DFT results

We ran RPBE//r2SCAN+rVV10 on the etch step (*O)3Si(OH) + H2O(g) + H2O(g) → (*O)2Si(OH)2 + *OH + H2O(g) (H2O breaking the Si-O back bond, with a second H2O as the proton's relay) on OH-terminated α-cristobalite SiO₂(101) (4.9 single silanols/nm²) (1.63 nm² cell) (remark: not checked against measurements; a better way to the gas may need less) and found that its energy of the desorbed gaseous product relative to its adsorbed state is 0.15 eV.
We ran r2SCAN+rVV10 on the reaction O-H* + GaEt3 → O-GaEt2* + C2H6 (first ligand exchange) on hydroxylated m-HfO₂(1̄11) (2.3 terminal OH nm⁻², 2.3 bridging OH nm⁻²) (1.31 nm² cell) (remark: not checked against measurements; includes a rearrangement after desorption; other bonds change too) and found that its energy needed to release the adsorbed product into the gas phase is -0.70 eV.